According to PBEsol on r2SCAN geometries, lanthanum diffusion via vacancies in cubic CoSi₂ (space group Fm3̄m, no. 225) (on Si's site, paired with a vacancy of Si) (remark: the same calculation in r2SCAN missed its lab check; a structure wasn't relaxed in its final electronic state; an upper bound) has an activation energy for diffusion with a frozen-in vacancy concentration of -0.39 eV.
At the rev-vdW-DF2 level, the surface reaction SiH₃Cl* → SiH₃* + Cl* over NiSi(111) (Ni/Si termination) at an iPr-amd coverage of 1.3 per nm² (1.54 nm² cell, iPr-amd: N,N'-diisopropylacetamidinate) (remark: this method missed its lab check on clean surfaces' barriers; the clean surface was searched harder than the layer; only an estimate, as no saddle converged; the clean surface's cell may differ in width; it binds differently on the clean surface) shows an ETS(covered) − ETS(clean), both relative to the gas phase of -0.41 eV.
According to optB88-vdW//rev-vdW-DF2, the elementary step RuCl(CO)* → RuCl* + CO* on RuAl(110) with mixed Al/Ru termination (remark: the same calculation in rev-vdW-DF2 missed its lab check; the barrier may be too low, as DFT didn't follow the whole path; an earlier saddle may be higher) has a transition-state energy relative to the adsorbed reactant of 0.33 eV.
At the HSE level, the point defect Ir_Ti in rutile (TiO₂) (charge +1, spin 1, about D2h symmetry, nucleus: O with 3 Ti at 1.88 to 1.99 Å, 5.39 Å from the atom with the most spin, mean of 4 alike) shows a smallest-magnitude principal value of the ¹⁷O hyperfine tensor of 0.03 MHz, an oxygen-17 hyperfine interaction tensor eigenvalue with the middle absolute value of 0.16 MHz, an oxygen-17 hyperfine interaction tensor eigenvalue farthest from zero of -0.96 MHz and a core-polarisation term of the isotropic ¹⁷O HFCC of 0.31 MHz.
According to r2SCAN+rVV10, the ligand transfer F* + SiCl3(CH3) → Cl* + SiFCl2(CH3), which hands Cl to a top Hf atom (originally bonded to 6 F) on amorphous HfF₄ model (1.39 nm² cell) (remark: one site of one small amorphous model) has a bond length of the newly formed Cl–Hf bond in the product state of 2.32 Å.
According to r2SCAN on HSE06 geometries, the Ta_Hf–Mg_Hf center in polar orthorhombic HfO₂ (space group Pca2₁, no. 29) (charge -2, spin 1/2, about C1 symmetry, nucleus: Hf with 7 O at 1.98 to 2.27 Å, 3.88 Å from the atom with the most spin) (remark: hardly checked against measurements for such a metal; the electron may be partly the host's own; the isotropic part lacks core polarization) has an A_iso(¹⁷⁷Hf) of 5.82 MHz and a ¹⁷⁷Hf anisotropic hyperfine parameter b (A∥ = a + 2b) of 0.44 MHz.
According to r2SCAN with a full core hole, an O atom (neighbours Zn at 2.00 Å (which has 5 O), Zn at 2.01 Å (4 O), In at 2.03 Å (4 O), Zn at 2.08 Å (4 O)) in amorphous In-Zn-O with In:Zn = 1:5 (defect-free, quenched sample 6, 1 eV broadening, energy scale calibrated to ZnO's measured peak) (remark: not checked against measurements; a learned potential made the glass) has an absolute height of the 1st of 4 peaks in the oxygen K-edge absorption spectrum of 0.88 Mb, a peak absorption cross section at the oxygen K edge (2nd peak out of 4) of 0.78 Mb, an O K-edge absorption cross section at the 3rd of 4 peaks of 0.49 Mb and an oxygen K-edge X-ray absorption cross section at peak 4 of 4 of 0.49 Mb.
At the HSE level, substitutional Zn on an Si site near the amorphous SiO₂/amorphous InGaZnO₄ interface (1.0 Å into the amorphous SiO2 from interface 1, at a site bonded to 4 O) (remark: one site in one model; this method missed its lab check) shows an isotropic hyperfine coupling constant A_iso of the 17O nucleus with the most spin density, charge state +1 of -53.4 MHz.
At the r2SCAN+rVV10 level, the band of the rock of CH3 bonded to Si (mixed with the antisymmetric Si-C stretch of CH3 bonded to Si; the 3rd highest in wavenumber of 3 such; 2 modes per cell) at the reacting site before the step O-SiMe3* + HfCl4 → O-HfCl3* + SiMe3Cl (earlier: SiMe3(NMe2) binds at O-H and loses NMe2 as HNMe2) on alpha-cristobalite SiO₂ (101) surface carrying 4.9 × 10¹⁴ single silanols/cm² (1.6 nm² cell) (remark: such values missed their lab check in r2SCAN+rVV10; less sure, as it couples to atoms that were held) shows a harmonic wavenumber of the lowest mode in the band of 665 cm⁻¹ and an ω_harm (highest mode of the band) of 694 cm⁻¹.
According to r²SCAN, the La_Al–C_O center in α-Al₂O₃ (space group R3̄c, no. 167) (in its lowest form at each charge) (remark: the supercell may bias an open shell's anisotropy; not checked against measurements) has a minimum principal component of the elastic dipole tensor, charge state -1, Fermi level at the valence band maximum (positive for expansion) of 22.6 eV, an intermediate principal value of the elastic dipole tensor (positive = expansive) for charge state -1, Fermi level at the VBM of 46.9 eV and a highest principal component of the elastic dipole tensor, P_max (charge state -1, Fermi level at the valence band maximum, positive for expansion of the host) of 51.5 eV.
At the rev-vdW-DF2 level, an adlayer of atomic N on Al/Cu-terminated η2-CuAl(001) (axes b < c < a) (1.23 nm² cell) (remark: the surface itself rearranges; at best metastable in rev-vdW-DF2) shows a WF at 11.4 per nm² of 4.27 eV, a mean Bader charge per adsorbate at 11.4 per nm² of -1.93 e, a WF at 12.2 per nm² of 4.52 eV and a mean Bader charge per adsorbate at 12.2 per nm² of -1.88 e.
According to HSE, the point defect F_Te in t-Te (remark: an unsure finite-size correction; a charge may not be stable; this method missed its lab check on levels) has a ZPL position for electron capture by a center of charge 0 of 0.35 eV and a classical energy barrier to non-radiative electron capture by the defect in charge state 0 of 0.01 eV.